DFT results

Task: estimate the PBEsol ΔSCF on r²SCAN+rVV10 geometries result for an F atom (bonded to Hf of the surface) of reacted XeF2 (split into Xe (on Hf) and 2 × F (on Hf)) on clean m-HfO2(-111) (coverage 0.76 per nm²) (remark: its lab check passed, but had no case like this; other products may be lower).
Answer: core-level F 1s binding energy (from the vacuum level of the adsorbate-free surface, calibrated to one measured line) 689.00 eV

Q: What does r²SCAN+rVV10 give for the etch step (*Ge)2(*GeCl)GeCl + HF(g) → (*Ge)2GeClF + *GeHCl (HF breaking the Ge-Ge dimer bond) on Ge(100)-(2×1), with one Cl on each dimer atom (1.28 nm² cell)?
A: The length of the new Ge-F bond in the product is 1.76 Å and the length of the new Ge-H bond in the product is 1.51 Å.

Q: What does ωB97X-D3(BJ) give for the bimolecular gas-phase exchange MoOCl3 + BH3 → MoH(O)Cl2 + BH2Cl?
A: The Mo-Cl distance (reacting bond in the first reactant) is 2.24 Å, the Mo-Cl Mayer bond order (reacting bond in the first reactant) is 1.09, the Hirshfeld charge on the Mo in the first reactant is 0.76 e, the B-H distance (reacting bond in the second reactant) is 1.20 Å, the B-H Mayer bond order (reacting bond in the second reactant) is 0.98 and the Hirshfeld charge on the B in the second reactant is 0.18 e.

Q: What does DFT-PBEsol give for a Ca interstitial defect (Ca_{i}) in w-AlN (in the lowest form on its migration path) (remark: not checked against measurements)?
A: The lowest principal value of the elastic dipole (positive if it expands the crystal) (charge +2, Fermi level at the valence band top) is 15.1 eV, the middle principal value of the elastic dipole (positive if it expands the crystal) (charge +2, Fermi level at the valence band top) is 16.6 eV and the highest principal value of the elastic dipole (positive if it expands the crystal) (charge +2, Fermi level at the valence band top) is 38.5 eV.

Q: What does r²SCAN-D4//ωB97X-D3(BJ) give for dissociative electron attachment to gas-phase ReO2F yielding ReO2⁻ + F (remark: not checked against measurements)?
A: The thermochemical threshold energy at 0 K is 3.79 eV.

Task: estimate the CCSD(T)//ωB97X-D3(BJ) result for the gas-phase ion-pair formation e⁻ + FeCl(CO) → Fe(CO)⁺ + Cl⁻ + e⁻ (remark: not checked against measurements).
Answer: thermochemical threshold energy at 0 K 8.10 eV

Q: What does harmonic transition-state theory on rev-vdW-DF2 give for the reaction BN* → B* + N* on Al-terminated γ-TiAl(110) (remark: this method missed its lab check on barriers)?
A: The log10 of the forward rate constant in s⁻¹ (200 °C) is 4.9, the log10 of the forward rate constant in s⁻¹ (300 °C) is 6.4, the log10 of the forward rate constant in s⁻¹ (400 °C) is 7.4 and the log10 of the backward rate constant in s⁻¹ (300 °C, per site at unit coverages) is 4.8.

Q: What does PBE0-D3(BJ)//ωB97X-D3(BJ) give for the gas-phase dissociative ionization e⁻ + Hf(NEt2) → Hf⁺ + NEt2 + 2 e⁻ (remark: not checked against measurements; an atom's spin-orbit lowering may be too small)?
A: The thermochemical threshold energy at 0 K is 10.42 eV.

Q: What does LDA on r²SCAN+rVV10 geometries give for the TiB2(0001)/w-Al0.75Sc0.25N(0001)/TiB2(0001) junction in short circuit with B termination of both electrodes (8 cation planes thick, ordered alloy with zigzag chains of the rarer cation, AlB2-type TiB2 strained to fit the film, abrupt single-domain model) (remark: the same calculation in HSE06 missed its lab check; the electrode is strained by up to 6.8%)?
A: The electron barrier (interface that the polarization points away from) is 1.08 eV, the electron barrier (interface that the polarization points toward) is 2.28 eV, the hole barrier (interface that the polarization points away from) is 2.62 eV and the hole barrier (interface that the polarization points toward) is 1.43 eV.

Q: What does r²SCAN+rVV10 give for anatase TiO2 with 3 Sc for Ti and 1 interstitial Sc in 12 formula units (lowest arrangement found, stress-free, space group P1) (remark: not checked against measurements)?
A: The shortest lattice constant is 3.860 Å, the middle lattice constant is 3.954 Å, the longest lattice constant is 9.563 Å, the volume per formula unit is 36.49 Å³ and the largest displacement from an ideal site is 0.49 Å.

Q: What does PBEsol ΔSCF on r²SCAN+rVV10 geometries give for a C atom (bonded to 3 H and N; 5.1 Å above the adsorbate-free surface's top heavy atom; one of 4 alike) of intact adsorbed Sn(NMe2)4 on bare Mo(110) (coverage 0.89 per nm²) (remark: not checked against measurements; at best metastable, as a reacted form is lower; the hole is probably overscreened in this small cell; a charge-transfer final state, so the main line may lie higher)?
A: The core-level C 1s binding-energy shift (relative to C bonded to 3 H and N in gaseous Sn(NMe2)4, after adding the adsorbate-free surface's work function) is -0.63 eV.

Task: estimate the r²SCAN on HSE06 geometries result for the Ge-H pair (Ge_{Si}–H_{i}) in 4H-SiC (4H polytype, charge 0, spin 1/2, on the quasi-cubic site of Si, about Cs symmetry, nucleus: C with 3 Si at 1.87 to 1.90 Å, 1 Ge at 1.96 Å and 1 H at 2.11 Å, 2.11 Å from the atom with the most spin, mean of 2 alike) (remark: this charge is never the stable one; in a test radical the isotropic part was over 25% off the all-electron value).
Answer: isotropic ¹³C hyperfine coupling a 23.9 MHz and axial ¹³C hyperfine coupling b (A∥ = a + 2b) 3.98 MHz